Task: estimate the one-shot HSE06 on r2SCAN+rVV10 orbitals and geometries result for a free-standing (010) film of 8 cation layers cut from polar orthorhombic (Pca21) HfO2 (polar axis c, bare) (remark: not checked against measurements; the k-mesh can miss a band edge).
Answer: ionisation energy (mean of both faces) 8.18 eV, electron affinity (mean of both faces) 2.69 eV and calculated band gap (counting any surface states) 5.49 eV

Q: What does HSE06 on r2SCAN+rVV10 geometries give for an m-Hf₀.₅Zr₀.₅O₂ (010) slab in vacuum (P21/c, 6 cation layers) (Hf and Zr in alternate planes, with 2 × (O replaced by NH) on each face per 27 Å² cell) (remark: this method missed its lab check; sensitive to the arrangement of H; the k-mesh can miss a band edge)?
A: The ionisation energy (from the bulk band edge, mean of both faces) is 6.47 eV.

Q: What does one-shot HSE06 on r2SCAN+rVV10 orbitals and geometries give for a free-standing (111) film of 5 cation layers cut from monoclinic (P21/c) ZrO2 (with 1 NH3 taken up on each face per 49 Å² cell) (remark: this method missed its lab check; sensitive to the arrangement of H; the k-mesh can miss a band edge)?
A: The ionisation energy (from the bulk band edge, mean of both faces) is 6.79 eV.